With r2SCAN+rVV10, we obtain for a freestanding (001)-oriented ZrO2 thin film 12 cation layers thick, cut from the ferroelectric orthorhombic Pca2_1 phase (polar c axis, OH⁻ groups added to the positive face and H⁺ ions to the negative face, 1 of each per 27 Å² surface cell) (remark: not checked against measurements) a mean cation Bader charge in cation layer 1 (counted from the polarization's positive face) of 2.64 e, a mean cation Bader charge in cation layer 2 (counted from the polarization's positive face) of 2.68 e, a mean cation Bader charge in cation layer 3 (counted from the polarization's positive face) of 2.68 e, a mean cation Bader charge in cation layer 4 (counted from the polarization's positive face) of 2.68 e, a mean cation Bader charge in cation layer 5 (counted from the polarization's positive face) of 2.68 e and a mean cation Bader charge in cation layer 6 (counted from the polarization's positive face) of 2.68 e.
Calculations on an AsGaIn≡As• centre near the interface of Al2O3 on As-terminated In0.5Ga0.5As(001) (1.4 Å into the In0.5Ga0.5As from interface 2, the lower As-terminated (001) face of In0.5Ga0.5As against Al2O3, total charge 0, reaction: among the atoms of As• + HF, a step that breaks As-H and forms As-H) with RPBE + transition-state theory with a kT/h prefactor (remark: one path at one site in one model; a more direct path may be much lower; more than one step, with one saddle converged; not checked against measurements) yield a log10 of the zero-point-corrected forward rate per second (at 125 °C) of -7.4 and a log10 of the zero-point-corrected forward rate per second (at 400 °C) of 1.1.
Calculations on a vacancy of Pt beside a vacancy of Se in free-standing monolayer 1T-PtSe2 with HSE06 hybrid DFT (remark: such values missed their lab check) yield a transition level above valence band (+1/0) of 0.33 eV, a transition level below conduction band (+1/0) of 1.65 eV, a transition level relative to the vacuum level (+1/0) of -5.81 eV, a transition level above valence band (0/-1) of 1.54 eV, a transition level below conduction band (0/-1) of 0.44 eV and a transition level relative to the vacuum level (0/-1) of -4.59 eV.
With HSE06 (partly with r2SCAN force constants) + T-matrix and Boltzmann transport, we obtain for N_O in rutile SnO2 (charge state -1, free-carrier scattering neglected, defect concentration 1 × 10²⁰ cm⁻³) (remark: the same calculation in r2SCAN missed its lab check on dopants that give free carriers; the defect's scattering is probably a little low) a lattice thermal conductivity at 300 K (perpendicular to c) of 38.8 W/(m K) and a lattice thermal conductivity at 300 K (along c) of 57.9 W/(m K).
Calculations on H_i in Mo3Al (space group No. 223) (alternative low-energy configuration, H coordinated to 3 Mo and 1 Al, 1.70 Å from the closest Mo site of the defect-free lattice) with r2SCAN meta-GGA yield a shortest H-Mo distance of 1.77 Å and a shortest H-Al distance of 1.80 Å.
With GGA-PBEsol, we obtain for NiAs-type CuSn (space group P63/mmc) (r2SCAN structure) a ballistic conductance per area (across the (0001) plane) of 0.821 ×10¹⁵ S/m², a ballistic conductance per area (across the (10-10) plane) of 0.862 ×10¹⁵ S/m², a ballistic conductance per area (across the (11-20) plane) of 0.866 ×10¹⁵ S/m² and a ballistic conductance per area (across the (10-11) plane) of 0.833 ×10¹⁵ S/m².
Calculations on wurtzite-structure AlN containing 12.5 at.% magnesium and 4.17 at.% molybdenum relative to total cations (zero stress, one Al40Mg6Mo2N48 special quasirandom structure (SQS)) with HSE06 on r2SCAN+rVV10 geometries (remark: this method missed its lab check) yield a theoretical band gap (counting any defect levels) of 1.87 eV.
Calculations on the gas-phase reaction V(O)H⁻ → VO⁻ + H with ωB97M-V//ωB97X-D3(BJ) (remark: not checked against measurements) yield a dissociation energy at 0 K of 2.67 eV.
Calculations on LuSi (space group No. 63) with RPBE + Boltzmann transport (remark: the same calculation in r2SCAN missed its lab check) yield a phonon-limited resistivity at 673 K (along a) of 132 μΩ cm, a phonon-limited resistivity at 673 K (along b) of 81.2 μΩ cm, a phonon-limited resistivity at 673 K (along c) of 24.1 μΩ cm and a phonon-limited resistivity at 673 K (averaged over directions) of 48.9 μΩ cm.
Calculations on the fourth transition state in the aqueous cleavage of the Si-N bond of Si(NH2)2(OH)-NHSiH3 (a cluster model of silicon nitride) by water (helped by NH3) (3 further explicit waters, etchant at 1 mol/L, associative path; at this point: H transfer) with B3LYP-D4/C-PCM yield a Si-N distance (bond to the leaving group) of 2.067 Å and a magnitude of the imaginary frequency of 657 cm-1.
With HSE06 ΔSCF on r2SCAN+rVV10 geometries, we obtain for an N atom (in C12H16HfN; bonded to 2 H and Hf; accepting 2 H bonds from O) of the adsorbed product of the step O-Hf(MeCp)2(OMe)* + NH3 → O-Hf(MeCp)2(NH2)* + MeOH (earlier: Hf(MeCp)2Me(OMe) binds at O-H and loses Me as CH4) on α-cristobalite SiO2(101) with 4.9 Q³ silanols/nm² (surface coverage 0.61 nm⁻²) (remark: its lab check passed, but had no case like this; the product may have lower forms) a core-level N 1s binding energy (from the vacuum level of the adsorbate-free surface, calibrated to one measured line) of 403.43 eV.
Calculations on an O atom (bonded to 1 In and 2 Ga; 3.12 Å from the defect) at an O vacancy (charge 0; the missing O was bonded to 2 In and 1 Ga; nearest metals Ga at 1.5 Å, In at 1.7 Å, In at 2.7 Å, Ga at 3.1 Å and Ga at 3.2 Å) in a-InGaO (In:Ga = 1:1) with LAK on r2SCAN geometries (remark: such values missed their lab check; a learned potential made the glass) yield a quadrupole coupling C_Q of ¹⁷O of 4.35 MHz.
With r2SCAN ΔSCF, we obtain for the V_Zn–W_In complex in InGaZnO4 (space group No. 10) (Ga and Zn ordered in rows, charge +1, on the In site with 6 O at 2.17 to 2.23 Å, atom: O with 1 W at 1.82 Å and 2 In at 2.24 to 2.28 Å, 1.8 Å from the defect) (remark: such values missed their lab check) a core-level O 1s binding-energy shift (relative to the same site in the perfect crystal) of 1.04 eV, a core-level O 1s binding-energy shift (relative to the mean over O's sites in the perfect crystal) of 0.81 eV, an initial-state part of the O 1s shift (relative to the same site in the perfect crystal) of 1.31 eV and a final-state (screening) part of the O 1s shift (relative to the same site in the perfect crystal) of -0.27 eV.
Calculations on 4H-SiC(0001), with one H on each top Si atom, after adsorbing 4.1 HCl per nm² (cell area 0.98 nm²) with r2SCAN+rVV10 (remark: a rebuilt layer, which a real surface needn't reach; from a provisional projection; on the hexagonally stacked one of this polytype's two terraces) yield a mean ICOHP of the intact back bonds to C before the modification (lifted surface Si bonded to 2 Cl of the added atoms) of -7.03 eV and a mean ICOHP of the intact back bonds to C after the modification (lifted surface Si bonded to 2 Cl of the added atoms) of -7.03 eV.
With HSE06 (relaxed in HSE06), we obtain for a substitutional nitrogen impurity (N_O) in an amorphous oxide of In and Zn in the atomic ratio 1:3 (on a fourfold-coordinated O site with Zn (1.99, 2.02 Å) and In (2.13, 2.30 Å) neighbors in the defect-free host) (remark: a learned potential made the glass; not checked against measurements, and a related check on crystals missed; one site in one model) a reaction energy of filling the O vacancy (negative if favourable) (from ½N2, charge 0 when empty and -1 when filled, Fermi level at the conduction band minimum) of 0.33 eV and a reaction energy of filling the O vacancy (negative if favourable) (from ½N2, charge +2 when empty and -1 when filled, Fermi level at the conduction band minimum) of 0.57 eV.
Calculations on the gas-phase ion-pair formation e⁻ + CF3CH=CHCF3 → CF3CHCH⁻ + CF3⁺ + e⁻ (parent molecule: (E)-1,1,1,4,4,4-hexafluoro-2-butene) with B2GP-PLYP-D3(BJ)//ωB97X-D3(BJ) (remark: not checked against measurements) yield a thermochemical threshold energy at 0 K of 12.09 eV.
With RPBE//rev-vdW-DF2, we obtain for Ni(dmap) adsorbed on Si-terminated NiSi2(111) (dmap: 1-dimethylamino-2-propoxide) (remark: the same calculation in rev-vdW-DF2 missed its lab check) a formation energy (against Ni(s), CH4(g), H2O(g), NH3(g) and H2(g)) of 4.48 eV.
Calculations on HF adsorbed on amorphous Al2O3 with 7.2 OH per nm² (coverage 0.90 per nm², reacted: split into F (on Al) and H (on O), 1 F-H bond opened) with rev-vdW-DF2//r2SCAN+rVV10 (remark: not checked against measurements; one small patch, and a learned potential made the glass; the surface is metastable, as it has a lower form; other products may be lower) yield a reactive adsorption energy from the gas (negative if exothermic) of -0.95 eV.
Calculations on an N atom (bonded to 2 C and Si, and to Hf of the surface) of intact adsorbed SiMe3(NMe2) on F-terminated m-HfO2(-111) (18.3 F nm⁻²) (surface coverage 0.76 nm⁻²) with HSE06 ΔSCF on r2SCAN+rVV10 geometries (remark: its lab check passed, but had no case like this; the surface is metastable, as it has a lower form; a bond of the surface opens) yield a core-level N 1s binding energy (from the vacuum level of the adsorbate-free surface, calibrated to one measured line) of 406.77 eV.
With HISS + transition-state theory with r2SCAN prefactors, we obtain for hydrogen interstitial (H_i) in amorphous In-Zn oxide with In:Zn = 1:1 (independent structural model 1 with 162 atoms) (remark: a learned potential made the glass; the activation energy is too high, to judge by measurements) an activation energy of the defect's diffusivity (charge +1, 100 to 400 °C) of 1.20 eV and a log10 of the diffusivity's Arrhenius prefactor in cm²/s (charge +1, 100 to 400 °C) of -1.1.
With CCSD(T)//PBE0-D3(BJ), we obtain for the gas-phase reaction Zr(NEtMe)(OMe)3 → Zr(NHMe)(OMe)3 + C2H4 (remark: not checked against measurements) an activation enthalpy at 298 K (one step) of 278.0 kJ/mol.
With harmonic transition-state theory on r2SCAN+rVV10//rev-vdW-DF2, we obtain for the reaction HCl* + O* → OH* + Cl* on Ni/Si-terminated NiSi(111) precovered with 10.4 O per nm² (1.16 nm² cell) (remark: the same calculation in rev-vdW-DF2 missed its lab check on clean surfaces' barriers; the surface itself rearranges; the layer rearranges into a lower form than its reference; an adsorbed state may be short-lived; the layer has a lower arrangement that the search missed; the layer rearranges into a higher form than its reference, and a lower one may exist; the search may have missed a lower arrangement of the layer; may include a further rebuilding of the surface) a log10 of the backward rate constant in s⁻¹ (300 °C, per site at unit coverages) of 6.8.
With transition-state theory on optB88-vdW//r2SCAN+rVV10, we obtain for tetrakis(ethylmethylamido)hafnium adsorbed on a full inhibitor layer of (dimethylamino)trimethylsilane (bound by SiMe3(NMe2) → SiC5H14N* + ½ H2; 1.9 per nm²) on clean Ru(0001) (supercell area of 1.57 nm²) (remark: not checked against measurements; with estimated vibrations) a log10 of the rate constant of molecular desorption in s⁻¹ (150 °C) of 11.3 and a log10 of the rate constant of molecular desorption in s⁻¹ (250 °C) of 13.0.
With ωB97M-V//PBE0-D3(BJ), we obtain for the gas-phase reaction GaMe2(OMe) → GaMe2 + OMe (remark: not checked against measurements) a bond dissociation enthalpy at 298 K of 391.4 kJ/mol, a Gibbs energy of reaction at 298 K and 1 bar of 342 kJ/mol, a Gibbs energy of reaction at 500 K and 1 bar of 308 kJ/mol and a Gibbs energy of reaction at 700 K and 1 bar of 274 kJ/mol.